Simulation summary

| Compound | Symmetry | System | Functional | Remark | Result |
|---|---|---|---|---|---|
| VHf₄N₄ | I4/m, no. 87 | - | GGA-PBEsol | - | calculated energy band gap 0.00 eV |
| Sb₂SnSe₅ | P1, no. 1 | - | SCAN0 | - | calculated energy band gap 3.13 eV |
| InSeO3F | P21/m | P substituting for O (2-fold site), 1 in 12 | r2SCAN+D3(BJ)-ATM | - | calculated largest energy gap near the Fermi level 1.169 eV; calculated energy separation between the highest filled and lowest empty states 1.169 eV |
| VSe2 | P63/mmc | neutral V vacancy (site 1 of 2), 36-atom cell | r2SCAN+D3(BJ) | - | density of electronic states g(E) within roughly 0.4 eV on either side of the Fermi level 0.458 states/eV per atom; degree of spin polarisation around EF 24.37 %; total spin magnetic moment of the cell 9.02 μB; maximum spin magnetic moment on a single atom 1.238 μB |
| NbTaHf₂O₈ | Cmm2, no. 35 | neutral V_Hf (site 2 of 2), 24-atom simulation cell, with respect to the elemental phases | DFT-LDA | doubtful: it includes the strain energy of another functional's geometry | formation energy 3.42 eV |
| Ta₂Na₂SeS₃(112̄0) surface | P3m1, no. 156 | slab thickness = 6.8 Å | r²SCAN | doubtful | work function φ 3.30 eV |
| Au₂Ba₈P | C2/m, no. 12 | - | r²SCAN | - | shortest nearest-neighbor distance 3.124 angstrom |
| BiTl₅Se₄(110) surface | C2/m, no. 12 | slab thickness = 8.3 Å | TASK | - | electron affinity (EA) 2.04 eV |
| Zr4Ta4Rh | I4/mmm | - | r2SCAN-L | doubtful: it includes the strain energy of another functional's geometry | ΔH_mix relative to Zr₈Rh (I4/mmm) and Ta₈Rh (I4/mmm) 175.5 meV per atom |
| ZnMnIn₂F₆ | Fm3̄m, no. 225 | Ga_Mn, 1-in-4 replacement | r²SCAN | - | cell length a 8.340 angstrom; average bond length at the dopant site (6 nearest neighbors) 1.923 angstrom; per-atom volume change ΔV/V0 -0.228 % |
| orthorhombic PdSi | - | Ge_Pd, 1-in-16 replacement | PET-MAD-S 1.6 (machine-learned potential) | - | substitution energy E_sub 3.03 eV |
| Zr3PbO8 | I-42m | neutral Zr vacancy (4-fold site), 24-atom cell | r2SCAN+rVV10 | - | total spin magnetic moment of the cell 4 μB; maximum spin magnetic moment on a single atom 0.805 μB |